Calculated properties

With r²SCAN, we obtain for ErCuIn in No. 189 (remark: metallic, and in good metals electrons carry most of the heat) a bulk-to-shear modulus ratio of 1.90, a speed of sound (longitudinal) of 3.97 km/s, a speed of sound (transverse waves) of 2.21 km/s, a Debye sound velocity v_D of 2.46 km/s, a Θ_D of 269 K and a minimum lattice thermal conductivity κ_min of 0.63 W/m·K.

With r²SCAN, we obtain for MnNiZnGa in No. 216 (remark: metallic, and in good metals electrons carry most of the heat) a bulk-to-shear modulus ratio of 4.10, a speed of sound (longitudinal) of 4.70 km/s, a speed of sound (transverse waves) of 2.02 km/s, a Debye sound velocity v_D of 2.28 km/s, a Θ_D of 289 K and a minimum lattice thermal conductivity κ_min of 0.88 W/m·K.

Calculations on Ca2Ru3O8 in No. 12 with r²SCAN yield a bulk-to-shear modulus ratio of 2.86, a speed of sound (longitudinal) of 6.24 km/s, a speed of sound (transverse waves) of 3.05 km/s, a Debye sound velocity v_D of 3.43 km/s, a Θ_D of 436 K and a minimum lattice thermal conductivity κ_min of 1.3 W/m·K.

With r²SCAN, we obtain for Ti3Co2Zn3 in No. 189 (remark: metallic, and in good metals electrons carry most of the heat) a bulk-to-shear modulus ratio of 2.38, a speed of sound (longitudinal) of 5.58 km/s, a speed of sound (transverse waves) of 2.89 km/s, a Debye sound velocity v_D of 3.24 km/s, a Θ_D of 400 K and a minimum lattice thermal conductivity κ_min of 1.1 W/m·K.